According to r2SCAN+rVV10 with HSE06 band edges, a Fm-3m aluminum (100)/P63/m actinium chloride (10-11) stack (remark: this method failed a lab check: a barrier's change between two metals on one substrate) has a Schottky barrier to the conduction band of 2.00 eV and a Schottky barrier to the valence band of 4.27 eV.
At the r2SCAN+rVV10 with HSE06 band edges level, Cmcm CrB(010) on F-43m AlSb(100) (remark: this method failed a lab check: a barrier's change between two metals on one substrate) shows a Schottky barrier to the conduction band of 0.85 eV and a Schottky barrier to the valence band of 0.71 eV.
According to r2SCAN with HSE06 band edges, Ta on AlN(0001) (remark: this method failed its lab check) has a Schottky barrier to the conduction band of 2.66 eV and a Schottky barrier to the valence band of 2.95 eV.
According to r2SCAN with HSE06 band edges, lithium deposited on boron phosphide (001) (remark: this method failed a lab check: a barrier's change between two contacts on one III–V crystal; this method failed a lab check: a barrier's change between two nitrides or other such compounds on Si or Ge) has a Schottky barrier to the conduction band of 0.72 eV and a Schottky barrier to the valence band of 1.23 eV.
At the r2SCAN+rVV10 with HSE06 band edges level, an I4/mmm NbGa3 (001)/I4/mmm Ba2ZrO4 (001) stack (remark: this method failed a lab check: a barrier's change between two metals on one substrate) shows a Schottky barrier to the conduction band of 1.77 eV and a Schottky barrier to the valence band of 2.84 eV.
At the r2SCAN+rVV10 with HSE06 band edges level, an I4/mcm Zr2Ni (101)/R3c lithium tantalate (11-20) stack (remark: this method failed a lab check: a barrier's change between two metals on one substrate) shows a Schottky barrier to the conduction band of 0.48 eV and a Schottky barrier to the valence band of 4.77 eV.
According to r2SCAN with HSE06 band edges, TiCu2Al on GaAs(110) (remark: this method failed its lab check) has a Schottky barrier to the conduction band of 0.35 eV and a Schottky barrier to the valence band of 0.87 eV.
At the r2SCAN+rVV10 with HSE06 band edges level, Pnnm Pd2B(010) on Fm-3m CaTe(100) (remark: this method failed a lab check: a barrier's change between two metals on one substrate) shows a Schottky barrier to the conduction band of 0.83 eV and a Schottky barrier to the valence band of 1.19 eV.
At the r2SCAN+rVV10 with HSE06 band edges level, a P6/mmm niobium diboride (10-11)/F-43m zinc telluride (110) stack (remark: this method failed a lab check: a barrier's change between two metals on one substrate) shows a Schottky barrier to the conduction band of 1.23 eV and a Schottky barrier to the valence band of 0.81 eV.
At the r2SCAN with HSE06 band edges level, Ru2Si deposited on InAlAs2 (110) (remark: this method failed a lab check: a barrier's change between two contacts on one III–V crystal; this method failed a lab check: a barrier's change between two nitrides or other such compounds on Si or Ge) shows a Schottky barrier to the conduction band of 0.31 eV and a Schottky barrier to the valence band of 1.05 eV.
At the r2SCAN+rVV10 with HSE06 band edges level, nickel (001) on Li-terminated γ-LiAlO2-type lithium aluminate (101) shows a Schottky barrier to the conduction band of 2.53 eV.
According to r2SCAN+rVV10 with HSE06 band edges, Pmmn Cu3Al(021) on P-6m2 InSe(0001) (remark: this method failed a lab check: a barrier's change between two metals on one substrate) has a Schottky barrier to the conduction band of -0.09 eV and a Schottky barrier to the valence band of 1.19 eV.
At the DFT-HSE06 level, interstitial F at the TiN(111)/4H-SiC(0001) interface (3.05 × 10¹⁴ atoms per square centimeter) (remark: the cell has a built-in field; an idealized interface; the same calculation in r2SCAN failed its lab check on Si and Ge) shows an n-type SBH of 2.29 eV and a hole Schottky barrier height of 0.84 eV.
At the r2SCAN+rVV10 with HSE06 band edges level, the platinum (110)/single-layer gallium telluride contact (remark: this method failed a lab check: a barrier's change between two contacts, against spectra) shows a Schottky barrier to the conduction band of 0.884 eV and a Schottky barrier to the valence band of 1.239 eV.
At the r2SCAN+rVV10 with HSE06 band edges level, P63/mcm Zr5Si3(0001) on P-3m1 Ge2As2Te5(0001) (remark: this method failed a lab check: a barrier's change between two metals on one substrate) shows a Schottky barrier to the conduction band of 0.44 eV and a Schottky barrier to the valence band of 0.01 eV.
At the r2SCAN+rVV10 with HSE06 band edges level, Ga(010) on Al2O3(11−20) (corundum structure) shows a Schottky barrier to the conduction band of 3.20 eV.